Task: estimate the RPBE//r2SCAN+rVV10 result for the reaction SiCl3CH3(g) → SiCl2CH3* + Cl* (dissociative adsorption) at the two atoms of one dimer (bare Si and bare Si) on otherwise H-covered 3C-SiC(001)-2×1 (1.52 nm² cell) (remark: r2SCAN+rVV10 missed its lab check on barriers).
Answer: activation energy from the adsorbed state 0.28 eV, energy of the transition state above the separated reactants 0.60 eV, reverse reaction barrier 1.96 eV and ΔE‡_overall, largest rise from any state to a subsequent one 0.60 eV

Q: What does HSE06-D3(BJ)//r2SCAN+rVV10 give for the etch step *TiF + HF(g) → *TiF-F + H (on 1 O) (HF splitting its H-F bond; once the site has reacted with 1 HF) on uncovered (110) surface of TiO2 in the rutile structure (1.15 nm² supercell) (remark: not checked against measurements; a higher saddle may lie on the way; sensitive to the slab's thickness)?
A: The activation energy from the adsorbed state is 0.92 eV, the ΔETS (relative to the separated reactants) is 0.11 eV and the Ea,rev is 0.29 eV.

Task: estimate the rev-vdW-DF2//r2SCAN+rVV10 result for the reaction N-AlMe(OiPr)* + NH2 → N-Al(OiPr)(CH2)* + NH3 (hydrogen abstraction by a radical; following N-H* + AlMe2(OiPr) → N-AlMe(OiPr)* + CH4; the grafted Al is bonded to one N and one NH2 of the surface) on NH2/H-terminated AlN(10-10) (one NH2 per surface Al, one H per surface N) (cell area 0.93 nm²) (remark: not checked against measurements).
Answer: activation energy from the adsorbed state 0.27 eV

Task: estimate the ωB97M-V//r2SCAN+rVV10 with a CCSD(T) cluster correction result for the etch step (*CH2)SiF2(CH3) + HF(g) + H2O(g) → *CH3 + H2O(g) + SiF3(CH3)(g) (HF breaking the last Si-C back bond, with H2O as the proton's relay) on α-cristobalite SiO2(101) with 4.9 single Si-OH groups per nm² (1.63 nm² supercell) (remark: r2SCAN+rVV10 missed its lab check on barriers).
Answer: activation energy from the adsorbed state 2.19 eV, ΔETS (relative to the separated reactants) 1.05 eV and Ea,rev (from the adsorbed products) 3.21 eV

Task: estimate the RPBE//r2SCAN+rVV10 result for the etch step (*Ge)(*Si)GeF2 + HF(g) → (*Ge)GeF3 + *SiH (HF breaking the Ge-Si back bond; once the site has reacted with 1 HF) on (100)-oriented Si0.5Ge0.5 with a 2×1 surface whose dimer atoms each carry one H (the Ge whose 2.39 Å bond is severed, initially bonded to F (1.75, 1.77 Å), Si (2.39 Å) and Ge (2.43 Å), simulation cell of 1.22 nm²) (remark: r2SCAN+rVV10 missed its lab check on barriers; one random arrangement of the alloy).
Answer: activation energy from the adsorbed state 1.84 eV, ΔETS vs. isolated reactants 1.78 eV and activation energy of the reverse reaction 1.69 eV

Task: estimate the rev-vdW-DF2 on r2SCAN+rVV10 geometries result for the reaction As-Se + HCl → As-Cl + H-Se of one molecule with one As-Se bond in vitreous As2Se3 (for the bond that gave the lowest TS in the search) (remark: barely checked against measurements; a learned potential made the glass; probably about 0.2 eV too low, to judge by coupled cluster on molecules; the attacked bond doesn't fully break).
Answer: activation energy relative to the molecule's lowest-energy state next to the bond 0.54 eV

Q: What does HSE06-D3(BJ)//r2SCAN+rVV10 with a CCSD(T) cluster correction give for the etch step (*N)2(*NH)SiF + HCl(g) → (*N)(*NH)SiClF + *NH (HCl breaking the Si-N back bond (to *N)) on (0001)-oriented β-Si3N4 capped with F and NH at respective areal densities of 6.0 and 6.0 per nm² (cell area 1.50 nm²) (remark: r2SCAN+rVV10 missed its lab check on barriers; a higher saddle may lie on the way; the saddle covers only a later part of the step)?
A: The activation energy from the adsorbed state is 1.85 eV, the ΔETS vs. isolated reactants is 1.60 eV and the effective activation energy Ea,eff (greatest rise from any state to any later state) is 1.85 eV.

Q: What does rev-vdW-DF2//r2SCAN+rVV10 give for the reaction O-H* + Fe(iPr-amd)2 → O-Fe(iPr-amd)* + HiPr-amd (first ligand exchange; iPr-amd = N,N'-diisopropylacetamidinato) on hydroxylated monoclinic HfO2(-111) surface with terminal and bridging OH densities of 2.3 and 2.3 nm⁻², respectively (1.31 nm² supercell) (remark: r2SCAN+rVV10 missed its lab check on barriers; crowded by its periodic images)?
A: The activation energy from the adsorbed state is 0.49 eV, the energy of the transition state above the separated reactants is -0.77 eV and the activation energy of the reverse reaction starting from the adsorbed products is 0.89 eV.

Q: What does RPBE//r2SCAN+rVV10 give for the etch step *AlCl + *O + HF(g) + HF(g) → *AlCl-F + *O-H + HF(g) (HF splitting its H-F bond over AlCl and O, with a second HF as the proton's relay) on alpha-Al2O3 (0001) after chlorination, with 5.1 singly coordinated Cl and 5.1 bridging OH per nm² (cell area 1.37 nm²) (remark: not checked against measurements; a higher saddle may lie on the way; the saddle covers only a later part of the step)?
A: The activation energy from the adsorbed state is 0.35 eV.

Q: What does RPBE//r2SCAN+rVV10 give for the reaction SiH2Cl2(g) + H* → SiH2Cl* + HCl(g) (exchange with a surface group; the molecule's Cl atom bonds to the surface group's H atom, and the rest of the molecule stays on the surface) at a surface Ga atom on H-precovered GaN(0001) (H-covered to 0.75 monolayer, 1.05 nm² periodic surface cell) (remark: not checked against measurements)?
A: The energy barrier measured from an intermediate is 1.12 eV, the energy of the transition state above the separated reactants is 1.20 eV, the Ea,rev (from an intermediate) is 0.57 eV and the overall barrier height, largest energy difference between any state and a later, higher one, counting desorption is 1.20 eV.

Q: What does rev-vdW-DF2//r2SCAN+rVV10 give for the reaction SiCl3* → SiCl2* + Cl* (decomposition of an adsorbed fragment; the group's Cl moves to a surface Ge atom that is two bonds from its site, and its Si atom bonds to a surface Ge atom that is two bonds from its site) at the two atoms of one dimer (Ge-SiCl3 and Ge-Cl) on otherwise clean Ge(001)-2×1 (2.56 nm² cell) (remark: r2SCAN+rVV10 missed its lab check on barriers; a state with two lone dangling bonds may have a lower, spin-polarized form; the saddle may be that of another motion)?
A: The activation barrier is 1.06 eV and the reverse reaction barrier is 0.41 eV.

Q: What does rev-vdW-DF2 on r2SCAN+rVV10 geometries give for the reaction Si-O + CH3OH → Si-OCH3 + H-O of one molecule with one Si-O bond in low-k organosilicate glass (SiCOH) with a 1:1 CH3:Si ratio (Si22C22O33H66 supercell) (for the bond that gave the lowest TS in the search) (remark: barely checked against measurements; the glass is a bond-switching model; probably about 0.2 eV too low, to judge by coupled cluster on molecules)?
A: The activation energy relative to the molecule's lowest-energy state next to the bond is 1.40 eV.